Computed values

Calculations on a CdLiPSe₄(100) slab in I4̄, no. 82 (12.4 Å film) with r2SCAN+D3(BJ) yield an electron affinity of 3.85 eV.
Calculations on ZrRhZnIn in F-43m with r²SCAN yield a volume of 17.2 Å³ per atom.
Calculations on FePd₈ in I4/mmm, no. 139 with MEAM (force field) yield a lowest optical phonon at the zone centre (negative if imaginary) of 106.0 cm⁻¹.
With EAM (force field), we obtain for AgAuMg₂ in Fm3̄m, no. 225 a volume of 19.4 Å³ per atom.
With HSE, we obtain for a Bi substitutional on Zr (next to 3 C and 3 N) in C₃Hf₅N₄Zr₂ in Cm, no. 8 (1 in 6) a density of states within about 0.4 eV of the Fermi level of 0.189 states/eV per atom.
Calculations on Al₂Te₅ in P1̄, no. 2 with rVV10 (remark: doubtful: it relaxed to a cell whose proportions differ from the given one's by over 8%) yield a volume of 33.2 Å³ per atom.
With GGA-PBEsol, we obtain for a neutral Sr-site vacancy in AlO₆SbSr₂ in Fm3̄m, no. 225 (40-atom cell, from the pure elements) a formation energy of 8.66 eV.
With r²SCAN, we obtain for an Au₅Sn(101̄0) slab in R32, no. 155 (7.4 Å film) (remark: doubtful: it includes the strain energy of another functional's geometry) a surface energy of 0.80 J/m².